First-principles data

When Mg15ZnO16 [F-43m] is calculated with r2SCAN0, the mean atomic volume is 9.2 A^3/atom.
When LiInSiTeSe3 [No. 1] is calculated with the study of doping limits (r2SCAN+rVV10, against HSE06's band edges), the Fermi-level limit for hole doping, measured upward from the top of the valence band is 0.82 eV, the E_CBM − E_pin for n-type doping is 1.00 eV and the lower of the two doping limits, each measured into the gap from its band edge is 0.82 eV.
We ran r2SCAN+rVV10 on TlZr2AsSe2 [No. 187] and found that its magnetic moment is 0.00 μ_B/atom.
When La3Nb4C7 [No. 71] is calculated with DFT (r2SCAN), the formation energy per atom is -0.44 eV per atom.
We ran DFT (r2SCAN) on Ir5Be3Si2 [No. 87] and found that its shear modulus of elasticity is 153 GPa and its modulus of elasticity is 390 GPa.
We ran DFT (r2SCAN) on Sc8B8N3Cl [No. 156] and found that its formation energy per atom is -1.34 eV per atom.
When Ca4BiO6 [R3] is calculated with DD-RSH-CAM with spin-orbit coupling, the calculated smallest vertical gap relative to the band gap Eg, both from DD-RSH-CAM is 0.34 eV.
We ran DFT (r2SCAN) on Sc2Zr3C4Cl2 [No. 164] and found that its formation energy per atom is -1.36 eV per atom.
When BaW4B4 [No. 12] is calculated with DFT (r2SCAN), the magnitude of the spin polarisation of the Fermi-level density of states is 0.00 % and the energy of the lowest non-ferromagnetic order relative to the ferromagnetic state is -6 meV per magnetic atom.
When Nb6PdAu [No. 200] is calculated with DFT (r2SCAN), the mean atomic volume is 17.5 A^3/atom.
When MgAl2SiC3 [No. 62] is calculated with DFT (r2SCAN), the mass density is 3.08 g/cc and the cohesive energy per atom is 5.38 eV per atom.
We ran DFT (r2SCAN) on K3Bi7O9Se3 [No. 173] and found that its bulk modulus B0 is 23 GPa.
We ran DFT (r2SCAN) on Ca4YO4N [I4/m] and found that its mean atomic volume is 14.1 A^3/atom.
When Zn2Ta3O5N3 [No. 36] is calculated with DFT-PBEsol, the shear modulus of elasticity is 70 GPa and the modulus of elasticity is 181 GPa.
When a neutral Te monovacancy (V_Te) in Cr2(TeO3)3 [No. 176] is calculated with DFT (r2SCAN), the M_tot(with vacancy) − M_tot(pristine) is 1.17 Bohr magnetons.
We ran r2SCAN+rVV10 on the (211) L12 MgPt3 surface and found that its surface formation energy is 2.21 J m-2.
We ran hybrid DFT (HSE06) on Mg3Sn3O6N2 [No. 166] and found that its magnetic moment is 0.00 μ_B/atom.
We ran DFT (r2SCAN) on GaGeSe [No. 166] and found that its formation energy per atom is -0.46 eV per atom.
We ran the study of doping limits (r2SCAN+rVV10, against HSE06's band edges) on Ag2HgSnSe2S2 [No. 5] and found that its E_CBM − E_pin for n-type doping is -0.05 eV and its Fermi-level limit for hole doping, measured upward from the top of the valence band is 0.29 eV.
When V2FePd3 [No. 123] (ISPIN = 1) is calculated with DFT (r2SCAN), the mass density is 9.84 g/cc, the cohesive energy per atom is 4.49 eV per atom and the Fermi-level density of states is 0.848 per eV per atom.
When Ba12LaLu22AgO48 [No. 6] is calculated with DFT (r2SCAN), the mean atomic volume is 15.1 A^3/atom.
We ran DFT (r2SCAN) on CsLaRh4Si4 [P4/mmm] and found that its magnetic moment is 0.00 μ_B/atom.
When Hg3Sc2S6 [No. 148] is calculated with a learned potential, on slabs that it relaxed and DFT didn't, the mean surface energy γ of the equilibrium morphology (slabs relaxed by ML force field, not by DFT) is 0.34 J m-2, the relative area of the predominant {hkl} family on the equilibrium crystal shape (ECS), from MLIP-optimized slabs without DFT reoptimization is 60 %, the equilibrium morphology flatness from MLFF-optimised slabs without DFT re-optimisation is 1, the elongation of the Wulff polyhedron based on surface slabs relaxed by a machine-learned force field instead of DFT is 1.06 and the sphericity Ψ of the Wulff construction from slabs optimized with a machine-learned interatomic potential and not with DFT is 0.91.
We ran DFT (r2SCAN) on Mg9In2N8 [No. 5] and found that its formation energy per atom is -0.66 eV per atom.
We ran HSE06+D3 on (NO2)8(PClF5)(PF6)7 [No. 38] and found that its calculated band gap Eg is 3.53 eV.
When Li4Zr4O3 [No. 166] is calculated with DFT (r2SCAN), the shear modulus of elasticity is 60 GPa and the modulus of elasticity is 151 GPa.
We ran DFT (r2SCAN) on AuVO4 [C2/c] and found that its mean atomic volume is 15.5 A^3/atom.
We ran DFT (r2SCAN) on Ni6Ir15Pt4Ga2 [No. 12] and found that its formation energy per atom is -0.07 eV per atom.
When AcO [No. 156] is calculated with r2SCAN+rVV10 (remark: the magnetic order is undecided), the largest atom-resolved magnetic moment is 0.12 Bohr magnetons, the net magnetization is 0.02 T and the magnitude of the spin polarisation of the Fermi-level density of states is 19 %.
When a neutral Mg vacancy in ScMgPt2 [Fm-3m] is calculated with DFT (r2SCAN), the M_tot(with vacancy) − M_tot(pristine) is 0.00 Bohr magnetons.
When the (103) MgBeSi2As4 surface [No. 82] is calculated with DFT (r2SCAN) (remark: may be polar), the surface formation energy is 0.88 J m-2.
We ran DFT (r2SCAN) on YAlO3 (yttrium orthoaluminate) [No. 185] and found that its formation energy per atom is -3.54 eV per atom. In the lab, YAlO3 (perovskite, Pnma) shows a formation enthalpy of -1813.4 kJ/mol, or -3.7589 eV/atom (298 K).